DFT results

## (101) surface of α-cristobalite SiO₂ with 4.9 Q³ silanols/nm², band of the antisymmetric deformation of CH3 bonded to Si (6 modes per cell) at the reacting site before the step O-SiMe3* + Sn(NMe2)4 → O-Sn(NMe2)3* + SiMe3(NMe2) (earlier: SiMe3(NMe2) binds at O-H and loses NMe2 as HNMe2), cell area 1.6 nm²
DFT-PBEsol results
remark: not checked against measurements
IR band intensity per simulation cell (electric field along the surface normal): 11 km/mol